{"compound": "splitting by F⁻, with water as the solvent, of the Zr–N bond in the ZrF3-NHZr(OH)3 cluster used to model the oxidised surface of a nitride of zirconium", "system": "extra explicit waters: 3, etchant: 1 M, path: new group binds to the metal first", "method": "r2SCAN-D4/SMD//B3LYP-D4", "remark": "this method missed its lab check; the metal has fewer neighbors than in many solids, so may react far more easily than its film; the metal may hold too few waters; ωB97M-V's barriers on metals are below measured ones; forms with a further bridge, which can be much lower, were left out", "Gibbs energy barrier at 25 °C (largest rise from the reactants or any minimum reached first) [kJ/mol]": 74.3, "log10 of the Eyring rate per bond in s⁻¹ (25 °C, 1 mol/L of etchant)": -0.2}
{"compound": "clean Si(100)-p(2×2) with buckled dimers", "system": "F atom (in C2F3O2; bonded to C; one of 3 alike) of reacted CF3COOH (split into C2F3O2 (on Si) and H (on Si)), surface coverage 0.85 nm⁻²", "method": "PBEsol ΔSCF on r2SCAN+rVV10 geometries", "remark": "not checked against measurements; other products may be lower", "core-level F 1s binding-energy shift (relative to F bonded to C in gaseous CF3COOH) [eV]": -2.10}
{"compound": "YNi2Ge2", "space_group": "#139", "system": "(100) single crystal, in-plane transport perpendicular to [010], fully diffuse surface scattering (p = 0)", "method": "r2SCAN + a Boltzmann size-effect model", "remark": "not checked against measurements; its bulk resistivity comes from a calculation that missed its lab check", "thin-film resistivity at 295 K (5 nm thick) [μΩ cm]": 21.4, "thin-film resistivity at 295 K (10 nm thick) [μΩ cm]": 18.4, "thin-film resistivity at 295 K (20 nm thick) [μΩ cm]": 16.8}
{"compound": "the gas-phase dissociative electron attachment e⁻ + MeCpH → MeCp⁻ + H", "system": "parent molecule: 1-methylcyclopentadiene", "method": "CCSD(T)//ωB97X-D3(BJ)", "remark": "not checked against measurements", "thermochemical threshold energy at 0 K [eV]": 1.79}
{"compound": "zincblende SiC", "system": "iron dopant on a carbon site, neutral, off-site Fe, vacancy–interstitial-like, defect concentration 1×10²⁰ cm⁻³", "method": "r2SCAN + T-matrix and Boltzmann transport", "remark": "this method missed its lab check; may not be converged in the phonon mesh", "lattice thermal conductivity at 300 K (free paths limited by boundaries to 20 nm) [W/(m K)]": 26.5, "lattice thermal conductivity at 300 K (free paths limited by boundaries to 100 nm) [W/(m K)]": 51.5, "lattice thermal conductivity at 300 K (free paths limited by boundaries to 1000 nm) [W/(m K)]": 79.1}
{"compound": "bare Cu(111)", "system": "reaction [C4H9S]* + MoCl5 → Cl* + [C4H9S]MoCl4 at a full inhibitor layer of butanethiol (bound by BuSH → C4H9S* + ½ H2; 6.1 per nm²), less one molecule per cell,, 1.48 nm² cell, gas at 10 Pa", "method": "transition-state theory on r2SCAN+rVV10", "remark": "not checked against measurements; each molecule is taken to wait as the bound ion; from a constrained structure, not a true saddle; the adsorbed precursor is ionized, so this holds only at about one per cell; the top may be a constrained point on the way into the layer; with estimated vibrations", "Arrhenius activation energy of the reaction from the adsorbed state (400 °C) [eV]": 0.30, "log10 of the prefactor of the reaction from the adsorbed state in s⁻¹ (400 °C)": 12.2, "log10 of the rate constant of the reaction from the adsorbed state in s⁻¹ (400 °C)": 9.9}
{"compound": "OH-terminated amorphous SiO2 (4.1 OH nm⁻²)", "system": "(cyclopentadienyl)tris(dimethylamido)hafnium adsorbed on a full inhibitor layer of acetic acid (bound by AcOH + OH* → C2H3O2* + H2O; 3.4 per nm²), 1.45 nm² surface unit cell, gas-phase pressure of 10 Pa", "method": "transition-state theory on ωB97M-V//r2SCAN+rVV10", "remark": "not checked against measurements; one patch of a glass that a learned potential made; the slab has a lower form; with estimated vibrations", "log10 of the equilibrium fractional coverage by the intact molecule, ignoring reactions (250 °C)": -7.8}
{"compound": "Zn-doped tetragonal (P42/nmc) ZrO2 with Zn on 3.12% of cation sites and compensating vacancies on 1.56% of O sites", "system": "0% biaxial strain relative to the polar phase's (111) plane, lowest-energy orientation for this phase, one Zr31ZnO63 SQS cell", "method": "DFT (r2SCAN)", "remark": "the same calculation in r2SCAN+rVV10 missed its lab check", "mean static permittivity (at fixed strain)": 52.8, "static permittivity normal to the film (at fixed strain, with its fourfold axis at about 55° to the film's normal)": 51.3, "lowest principal static permittivity (at fixed strain)": 18.9, "middle principal static permittivity (at fixed strain)": 68.6, "highest principal static permittivity (at fixed strain)": 71.0}